First-principles data

| compound | space group | case | method | result |
|---|---|---|---|---|
| HgS (mercury(II) sulfide) | Fm-3m | using the PbS cell parameters | LDA | DOS within ~0.2 eV of EF 0.590 states/eV per atom; ⟨vF⟩ 4.630 10⁵ m/s |
| cubic calcium ferrate(IV) | Pm-3m | using the SrFeO3 cell parameters | MS-B86bl | net magnetization 0.73 μB per atom |
| Al4Te2SeS | R3m | - | LDA | formation energy -0.51 eV/atom |
| BaPtSe6 | P-1 | - | HSE06 | formation energy -0.67 eV/atom |